[MACE-MPA-0 (machine-learned potential)] spinel iron chromium sulfide (Fd-3m), neutral S self-interstitial (S_i), 28-atom supercell, elemental reference states: formation energy = 1.22 eV
[LDA] In4Sb2AsP (P-42m), neutral In antisite on the As site (InAs), 32-atom supercell, elemental reference states (remark: doubtful: it includes the strain energy of another functional's geometry): formation energy = 1.14 eV
[GGA-PBE] Al3PAs2 (I-4m2), neutral P monovacancy (VP), 30-atom supercell, elemental reference states (remark: doubtful: it includes the strain energy of another functional's geometry): formation energy = 4.23 eV
[GGA-PBE] W2NiLi2O8 (P-1), neutral W monovacancy (VW), 26-atom supercell, elemental reference states: formation energy = 13.45 eV